First-principles data

Formula; Space group; Functional; Permittivity at 633 nm (ε1); Permittivity at 633 nm (ε2)
Mg-Rh-In compound Mg4Rh5In; No. 123; r2SCAN; -5.5; 14
Ca-La-Rh compound Ca3LaRh8; No. 160; r2SCAN; -17; 20